We ran HSE06 on Rb2GeClBr5 (I4mm) and found that its theoretical band gap is 2.13 eV.

We ran GAM on PdCu2Li2 (R-3m) (lattice fixed to that of PdCu2Zn2) and found that its theoretical band gap is 0.00 eV.

When MoWO6 (P4mm) is calculated with HSE06, the theoretical band gap is 1.22 eV.

When ZrNbCAs (P-3m1) (P-3m1 ordering, 10% unlike pairs) is calculated with HSE06, the theoretical band gap is 0.00 eV.

When V4Al (Fmmm) is calculated with PBEsol, the theoretical band gap is 0.00 eV.

We ran PBE0 on HfZr2S6 (P-31m) and found that its theoretical band gap is 2.42 eV.

We ran TASK on Zr2AlB (R-3m) and found that its theoretical band gap is 0.00 eV.

When ScSeCl7 (P1) is calculated with GW (G₀W₀@r2SCAN), the theoretical band gap is 5.42 eV.

When C10H10Br4N2Pt (C2/m) (+4.5% [001]/[010] shear strain) is calculated with HSE06+D3, the theoretical band gap is 1.77 eV.

We ran HSE06 on Sr4O3 (R-3m) (at 4 GPa) and found that its theoretical band gap is 0.00 eV.

When Tl2Cu3Se4 (Fmmm) is calculated with HSE06, the theoretical band gap is 0.00 eV.

We ran HSE06+D3 on In2Al2STe3 (P3m1) ((0001) plane strained biaxially by +2%, remaining dimensions unchanged) and found that its theoretical band gap is 1.02 eV.

We ran r2SCAN+SOC on Ba3Zn2Pb2Ge2 (Cm) (on the lattice of Ba3Zn2Sn2Pb2) and found that its theoretical band gap is 0.00 eV.

When RhNiP (P4/nmm) is calculated with LDA, the theoretical band gap is 0.00 eV.

When BaCu2SnGe (I4mm) ((001) plane strained biaxially by +2.4%, remaining dimensions unchanged) is calculated with HSE06, the theoretical band gap is 0.00 eV.

When Ag3Rh3Ir6Al4 (Cm) is calculated with HSE06, the theoretical band gap is 0.00 eV.

We ran r2SCAN+D3(BJ) on C9H5N (P-1) ((001)-plane biaxial strain: -0.75%) and found that its theoretical band gap is 3.07 eV.

We ran HSE06 on Pb3Sn2CdTe6 (C2/m) (at 0.5 gigapascals) and found that its theoretical band gap is 0.38 eV.

When SrAg2Sn2 (Pmmn) is calculated with HSE06, the theoretical band gap is 0.00 eV.

We ran DD-r2SCANH on Sr2Sc2O5 (P4/mmm) ((100)-plane biaxial strain: -2.25%) and found that its theoretical band gap is 4.62 eV.

We ran rSCAN on TlAlPo2 (I4/mcm) ((001)-plane biaxial strain: +3%) and found that its theoretical band gap is 0.38 eV.

When InGa3Al3P7 (R3m) is calculated with r2SCAN, the theoretical band gap is 1.50 eV.

We ran HSE06@PBE on Ga2Al4P3As3 (Pm) (-1.5% biaxial strain in the (001) plane, other dimensions held) and found that its theoretical band gap is 1.83 eV.

We ran HSE06 on Na2Hg2CaBi2 (R-3m) and found that its theoretical band gap is 0.00 eV.

We ran TASK on BaSbH (P1) and found that its theoretical band gap is 0.93 eV.

When C24H15BiF6O8S8 (P-1) is calculated with LDA, the theoretical band gap is 0.39 eV.

We ran HSE06 on In2GaBN4 (I-42m) and found that its theoretical band gap is 1.72 eV.

We ran WC on TlMgSbBr6 (P312) and found that its theoretical band gap is 2.63 eV.

When CdFeC2O6 (R-3) (NM calculation) is calculated with HLE16, the theoretical band gap is 1.00 eV.

We ran PBEsol+DMFT on O1-NiO2 (P-3m1) (under uniaxial strain of -3% in the [0001] direction) and found that its theoretical band gap is 1.10 eV.

We ran mBEEF on Cd6SiO8 (Fm-3m) (at 2 gigapascals) and found that its theoretical band gap is 0.50 eV.

When Ti2Ta3V3 (Immm) (at 20 gigapascals) is calculated with r2SCAN, the theoretical band gap is 0.00 eV.